First-principles data

Task: estimate the DFT-HSE06 result for MgTeO₄ [P2₁/c, #14].
Answer: volume 11.1 Å³ per atom

Task: estimate the DFT-r2SCAN result for the titanium nickel arsenide TiNiAs [Pnma, #62].
Answer: volume 13.6 Å³ per atom